formula  symmetry  functional  result
ZrIrZn  Cmcm, No. 63  r2SCAN meta-GGA  interband ε2 (3 eV) 14; interband ε2 (5 eV) 10
Ti3NbC2  R-3m, No. 166  r2SCAN meta-GGA  interband ε2 (3 eV) 11; interband ε2 (5 eV) 10
Sc2Mg2IrIn6  P4/mmm  r2SCAN meta-GGA  interband ε2 (3 eV) 14; interband ε2 (5 eV) 7.1
La4CoCu  P2_1/m, No. 11  r2SCAN meta-GGA  interband ε2 (0.5 eV) 95; interband ε2 (0.75 eV) 59; interband ε2 (1 eV) 47; interband ε2 (1.25 eV) 36; interband ε2 (1.5 eV) 28; interband ε2 (2 eV) 20
NiPdZn6  P4/mmm, No. 123  r2SCAN meta-GGA  interband ε2 (3 eV) 12; interband ε2 (5 eV) 7.4
Sr5Ge3  I4/mcm  r2SCAN meta-GGA  interband ε2 (0.5 eV) 3.6; interband ε2 (0.75 eV) 6.2; interband ε2 (1 eV) 6.6; interband ε2 (1.25 eV) 7.5; interband ε2 (1.5 eV) 11; interband ε2 (2 eV) 12
Rb2Mo3As3  P-6m2  r2SCAN+rVV10  interband ε2 (0.5 eV) 7.0; interband ε2 (0.75 eV) 2.0; interband ε2 (1 eV) 2.8; interband ε2 (1.25 eV) 6.1; interband ε2 (1.5 eV) 7.0; interband ε2 (2 eV) 11
Sr2Au3Sn6  P-62m, No. 189  r2SCAN meta-GGA  interband ε2 (3 eV) 18; interband ε2 (5 eV) 3.7
LaAg6Zn6  Immm, No. 71  r2SCAN meta-GGA  interband ε2 (0.5 eV) 110; interband ε2 (0.75 eV) 75; interband ε2 (1 eV) 50; interband ε2 (1.25 eV) 31; interband ε2 (1.5 eV) 25; interband ε2 (2 eV) 14
Y4RhZn3  P4/mmm, No. 123  r2SCAN meta-GGA  interband ε2 (0.5 eV) 34; interband ε2 (0.75 eV) 21; interband ε2 (1 eV) 18; interband ε2 (1.25 eV) 20; interband ε2 (1.5 eV) 18; interband ε2 (2 eV) 13
CeFe2Ge2  I4/mmm  r2SCAN meta-GGA  interband ε2 (3 eV) 10; interband ε2 (5 eV) 10
TiSnS3  P2_1/m, No. 11  r2SCAN+rVV10  interband ε2 (0.5 eV) 5.9; interband ε2 (0.75 eV) 16; interband ε2 (1 eV) 15; interband ε2 (1.25 eV) 14; interband ε2 (1.5 eV) 12; interband ε2 (2 eV) 8.2
Sc5RhPt4  P4/mmm  r2SCAN meta-GGA  interband ε2 (3 eV) 3.6; interband ε2 (5 eV) 19
La2Pd4AuZn3  P-4m2  r2SCAN meta-GGA  interband ε2 (0.5 eV) 61; interband ε2 (0.75 eV) 63; interband ε2 (1 eV) 45; interband ε2 (1.25 eV) 26; interband ε2 (1.5 eV) 19; interband ε2 (2 eV) 11
Nb4AuC2As  P-6m2, No. 187  r2SCAN meta-GGA  interband ε2 (3 eV) 17; interband ε2 (5 eV) 9.2
Y6Ru5Cu  Immm, No. 71  r2SCAN meta-GGA  interband ε2 (0.5 eV) 57; interband ε2 (0.75 eV) 40; interband ε2 (1 eV) 31; interband ε2 (1.25 eV) 23; interband ε2 (1.5 eV) 19; interband ε2 (2 eV) 12
ScPdAl3  Pnma, No. 62  r2SCAN meta-GGA  interband ε2 (0.5 eV) 84; interband ε2 (0.75 eV) 47; interband ε2 (1 eV) 32; interband ε2 (1.25 eV) 24; interband ε2 (1.5 eV) 25; interband ε2 (2 eV) 19
LaPdGa  P-62m  r2SCAN meta-GGA  interband ε2 (0.5 eV) 68; interband ε2 (0.75 eV) 48; interband ε2 (1 eV) 31; interband ε2 (1.25 eV) 29; interband ε2 (1.5 eV) 26; interband ε2 (2 eV) 21
Zr5Si  Cmmm, No. 65  r2SCAN meta-GGA  interband ε2 (3 eV) 17; interband ε2 (5 eV) 9.3
NiCuIn3  Imma, No. 74  r2SCAN meta-GGA  interband ε2 (3 eV) 17; interband ε2 (5 eV) 6.2
Cu3Ag  C2/m, No. 12  r2SCAN meta-GGA  interband ε2 (0.5 eV) 24; interband ε2 (0.75 eV) 5.5; interband ε2 (1 eV) 2.2; interband ε2 (1.25 eV) 1.0; interband ε2 (1.5 eV) 0.60; interband ε2 (2 eV) 5.6
ScPt4In3  I4/mmm, No. 139  r2SCAN meta-GGA  interband ε2 (0.5 eV) 58; interband ε2 (0.75 eV) 81; interband ε2 (1 eV) 54; interband ε2 (1.25 eV) 35; interband ε2 (1.5 eV) 24; interband ε2 (2 eV) 11
Ni7InGe2  I4/mmm, No. 139  r2SCAN meta-GGA  interband ε2 (0.5 eV) 102; interband ε2 (0.75 eV) 59; interband ε2 (1 eV) 49; interband ε2 (1.25 eV) 35; interband ε2 (1.5 eV) 26; interband ε2 (2 eV) 16
SrCaMg  I4mm, No. 107  r2SCAN meta-GGA  interband ε2 (0.5 eV) 44; interband ε2 (0.75 eV) 27; interband ε2 (1 eV) 21; interband ε2 (1.25 eV) 17; interband ε2 (1.5 eV) 8.0; interband ε2 (2 eV) 4.8